DFT results

WSTe (R3m), at 1.5 gigapascals; MACE-MPA-0+D3(BJ) (machine-learned potential); volume: 20.7 Å³ per atom
CsAuS (Cmcm); DFT-PBEsol; elastic Debye temperature: 105.2 K
CdZn3S4 (Amm2), +1.6% biaxial strain in the (001) plane; DFT-r2SCAN; lattice constant a: 3.946 Å; lattice constant b: 7.928 Å; lattice constant c: 10.83 Å; density: 4.281 g/cm³; mean distance to the nearest neighbour: 2.368 Å; shortest distance from Cd to its first shell of neighbours: 2.492 Å
iridium monoboride (IrB) (P6_3/mmc); PBEsol+SOC; lowest optical phonon at the zone centre (negative if imaginary): 161.3 cm⁻¹
Cd3AsBr3 (Pm); DD-RSH-CAM; calculated smallest direct gap: 2.320 eV
Mg3Sc3Zn2Al (P-62m); MS0; formation energy: -0.23 eV per atom
YMn2Ga2C (P4/mmm), -1% axial strain in the [100] direction; HISS; density of states within about 0.2 eV of the Fermi level: 0.295 states/eV per atom; spin polarisation near the Fermi level: -9.68 %; largest spin moment on one atom: 3.511 μB; energy relative to the unstrained cell: 0.987 meV/atom; uniaxial stress, positive in tension: -1.992 GPa
tantalum pentoxide (Ta2O5) (Cmmm), (010)-plane biaxial strain: +0.8%; DFT (LDA); mean electronic relative permittivity: 5.616; long-wavelength refractive index (mean over directions): 2.370; vs observed: unstrained Ta2O5 (phase not stated): electronic permittivity 4.84 (refractive index squared), refractive index 2.28 (at 400 nm)
HfTiBS (P6_3mc); DFT-HSE06; density of states within about 0.2 eV of the Fermi level: 0.351 states/eV per atom
ZnPbP2 (I-42d), (001)-plane biaxial strain: +3%; DFT-r2SCAN; lowest optical phonon at the zone centre (negative if imaginary): 64.89 cm⁻¹
Sr2Ag3In (Cm); DFT-r2SCAN; phonon-limited resistivity at 300 K: 44.7 μΩ cm
Pb3CdSSe3 (Imm2), (001)-plane biaxial strain: +1%; DFT (LDA); calculated band gap: 0.77 eV
GaAlN2 (R-3m); DFT-HSE06; calculated smallest direct gap: 3.976 eV
tungsten diarsenide (WAs2) (C2/m), (010)-plane biaxial strain: +2.4%; DFT-PBEsol; lowest optical phonon at the zone centre (negative if imaginary): 109.6 cm⁻¹
K2Na2ZrS3Se (Cm); PET-OMat-S (machine-learned potential); bulk modulus: 16 GPa
Pt5Al (P-62m); PET-OMat-S (machine-learned potential); bulk modulus: 221 GPa
SrZnGaGe2 (I-4m2), in the SrMgGaGe2 lattice; DFT-PBEsol; resistivity times mean free path, ρλ (along c): 12.23 10⁻¹⁶ Ω m²
Ba2BeAs2 (Cmc21); DFT-PBEsol; density of states within about 0.4 eV of the Fermi level: 0.168 states/eV per atom; highest zone-centre vibration of the computed cell: 499.1 cm⁻¹
Cu2Ir (Cmcm); DFT-PBEsol; calculated band gap: 0.00 eV
In3AlAs3Sb (Pmm2); DFT (LDA); volume: 27.7 Å³ per atom
TiNbC (I4_1md); DFT-PBEsol; elastic constant C33: 199.7 GPa; elastic constant C44: 104.3 GPa; Poisson's ratio (Hill average): 0.395; longitudinal speed of sound in a polycrystal: 6.221 km/s; transverse speed of sound in a polycrystal: 2.597 km/s; elastic Debye temperature: 369.0 K
CeZrPd2Sb2 (C2/m); DFT-r2SCAN; calculated band gap: 0.00 eV
Ca2In3GaTe8 (Pm), (010)-plane biaxial strain: +1.2%; WC; calculated smallest direct gap: 1.016 eV
Y3Sc2GaN6 (P4/mmm), in the Y3Sc2InN6 lattice; HLE17; calculated smallest direct gap: 0.753 eV
AgInI4 (I-4), at 3 GPa; PBEsol+D3(BJ); calculated smallest direct gap: 0.973 eV
Y3CuSnS7 (P63), +2% biaxial strain in the (0001) plane; r2SCAN+D3(BJ)-ATM; mean electronic relative permittivity: 7.026; long-wavelength refractive index (mean over directions): 2.651; birefringence (extraordinary less ordinary index): -0.015
BaMnGe (P4/nmm); WC; magnetic moment: 1.18 μB per atom
Sb4AlNAs4 (I-4); SG4; formation energy: 0.23 eV per atom
Ca2CN2I2 (C2/m); GLLB-SC (remark: doubtful); hole mass (harmonic mean over directions): 0.928 m_e
PbSn2ZnTe4 (C2/m); DFT (LDA); volume: 29.1 Å³ per atom
PbMg4Se5 (Imm2); PET-OMat-S+D3(BJ) (machine-learned potential); volume: 28.1 Å³ per atom
V4S5Te3 (P3m1); r2SCAN+SOC; magnetic moment: 0.38 μB per atom